First-principles data

Formula	Symmetry	System	Functional	Remark	Result
SiGeS4	I-4	-	DFT-HSE06	-	length of lattice vector a 5.645 Å; lattice constant c 8.828 Å; calculated density 2.703 g/cc; average nearest-neighbour interatomic distance 2.144 Å; min. Si–1NN distance 2.127 Å; maximum distance from Si to its first-shell neighbors 2.127 Å
ReTa3S8	P-6m2	-	r2SCAN+D3(BJ)	-	length of lattice vector a 3.305 Å; lattice constant c 24.22 Å; calculated density 7.144 g/cc; average nearest-neighbour interatomic distance 2.444 Å
FeMn3B3	Cmcm	-	DFT-PBE	-	length of lattice vector a 2.993 Å; lattice parameter b 7.810 Å; lattice constant c 10.43 Å
Mn2BaNP	Cmcm	under 2.5 GPa pressure	DFT-PBEsol	not the ground state	length of lattice vector a 4.049 Å; lattice parameter b 10.56 Å; lattice constant c 6.660 Å; calculated density 6.813 g/cc; average nearest-neighbour interatomic distance 2.088 Å; min. N–1NN distance 1.798 Å